Aurivillius-phase SrBi2Ta2O9 (Cmc2_1), point defect Pt_Sr, Δμi = 0 for all elements, relative to the elemental phases
functional: HSE06 hybrid DFT
remark: a hybrid suits this metal reservoir poorly; not checked against measurements
E_form (EF at midgap): 7.70 eV
lowest-formation-energy charge state at midgap: 0.00 e
formation energy in the +2 charge state with the Fermi level at the valence band maximum: 5.03 eV
formation energy in the 0 charge state with the Fermi level at the valence band maximum: 7.70 eV
formation energy in the -2 charge state with the Fermi level at the valence band maximum: 13.73 eV

Si, Au_Si-Se_Si complex, charge +1, spin 1, about C3v symmetry, nucleus: Si with 4 Si at 2.35 to 2.36 Å, 7.71 Å from the atom with the most spin, mean of 6 alike
functional: DD-PBE0 on HSE06 geometries
remark: the ground state is unsure
integrated spin magnetization in the atom's Voronoi volume: 0.016 electrons

alpha-quartz SiO2, F_O-Hf_Si complex, charge 0, spin 1/2, about C1 symmetry, nucleus: O with 2 Si at 1.62 Å, 1.62 Å from the atom with the most spin, the lower in isotropic coupling's size of 2 such
functional: r2SCAN on HSE06 geometries
remark: this charge is never the stable one; in a test radical the isotropic part was over 25% off the all-electron value
¹⁷O isotropic hyperfine coupling constant: -45.6 MHz
A_dip(¹⁷O) (A∥ = A_iso + 2A_dip): -4.15 MHz

a-Al2O3 (7.2 F/nm²), C atom (bonded to 3 F and C; one of 2 alike) of intact adsorbed hexafluoroacetylacetone (enol), surface concentration Γ = 0.90 nm⁻²
functional: r2SCAN ΔSCF on r2SCAN+rVV10 geometries
remark: not checked against measurements; one small patch, and a learned potential made the glass; the surface is metastable, as it has a lower form
C 1s core-level shift relative to C bonded to 3 F and C in gas-phase Hhfac, averaged over 2 such atoms: 0.08 eV
initial-state part of the C 1s shift (relative to C bonded to 3 F and C in gaseous Hhfac, a mean over 2 such atoms): 0.87 eV
final-state (screening) part of the C 1s shift (relative to C bonded to 3 F and C in gaseous Hhfac, a mean over 2 such atoms): -0.79 eV

monoclinic HfO2 (P2_1/c), Lu_Hf-Sc_Hf complex, charge -1, spin 1/2, about C1 symmetry, nucleus: Hf with 7 O at 2.04 to 2.23 Å, 2.2 Å from the atom with the most spin
functional: PBEsol on HSE06 geometries
remark: this charge is never the stable one
integrated spin magnetization in the atom's Voronoi volume: -0.009 electrons

Au adsorbed on free-standing single-layer BiOCl
functional: rev-vdW-DF2
remark: a shallow level, mostly set by the cell's size; depends on the cell's size; the same atoms are lower as another defect; one charge is never the lowest in HSE06 (negative U); such values missed their lab check
transition level ε(+1/0) measured from the VBM: 2.62 eV
transition level ε(+1/0) measured down from the CBM: 0.13 eV
vacuum-referenced (+1/0) charge transition level: -5.04 eV

RuCl4 adsorbed on Ru(0001) precovered with 15.7 Zn per nm², 1.02 nm² cell
functional: rev-vdW-DF2
minimum adsorbate–surface Ru–Zn distance: 2.53 angstrom
minimum adsorbate–surface Cl–Zn distance: 2.48 angstrom
ruthenium–chlorine bond length in the adsorbate: 2.40 angstrom

clean Cu(110), reaction N2H4 → NHNH2* + H* (dissociative adsorption), 1.08 nm² supercell
functional: r2SCAN+rVV10
ΔE_ZPE of the intrinsic activation barrier (adsorbed state → TS): -0.27 eV
zero-point energy correction to the transition-state energy relative to the separated reactants: -0.18 eV
ZPE correction to the adsorption energy of the unreacted adsorbed state: 0.09 eV
ΔE_ZPE of the product state, referenced to the separated reactants: -0.10 eV

in-plane C_Se–C_Se neighbour pair in unsupported monolayer 2H-WSe2
functional: rev-vdW-DF2
remark: such values missed their lab check
transition level ε(0/-1) measured from the VBM: 0.99 eV
transition level ε(0/-1) measured down from the CBM: 0.60 eV
vacuum-referenced (0/-1) charge transition level: -4.32 eV
transition level ε(-1/-2) measured from the VBM: 1.90 eV
transition level ε(-1/-2) measured down from the CBM: -0.30 eV
vacuum-referenced (-1/-2) charge transition level: -3.42 eV

chlorine incorporated in place of oxygen in an amorphous oxide of In, Ga and Zn in the atomic ratio 3:2:1, n-type limit (EF at the CBM), references ½Cl2 and ½O2
functional: HSE06 (relaxed in HSE06)
remark: a learned potential made the glass; not checked against measurements
standard deviation of the defect formation energy across sites (q = +1): 0.55 eV

oxygen vacancy close to the interface between amorphous SiO2 and (010) β-Ga2O3, site 5.3 Å inside β-Ga2O3, measured from interface 1, coordinated by 3 Ga
functional: HISS
remark: one site in one model; the same calculation in HSE06 missed its lab check
(+2/0) trap energy level above the β-Ga2O3 valence band (ET − EV): 3.59 eV

BiSbTe3 (P2/m), Cl on Te's site, an ordered alloy, on the 1e site with 2 Sb + 4 Bi neighbours at a mean 3.23 Å
functional: DD-RSH-CAM
shortest Cl–Bi separation, defect charge +1: 3.20 angstrom
off-center displacement of Cl (charge state +1): 0.02 angstrom